zincblende GaP in F-43m, Cd substituting for Ga complexed with Cd substituting for Ga, charge -1, spin 1/2, about C2v symmetry, nucleus: P with 4 Ga at 2.35 to 2.36 Å, 3.74 Å from the atom with the most spin, mean of 4 alike by HSE06 hybrid DFT (remark: the isotropic part lacks core polarization) → isotropic ³¹P hyperfine coupling a 7.90 MHz, axial ³¹P hyperfine coupling b (A∥ = a + 2b) 8.08 MHz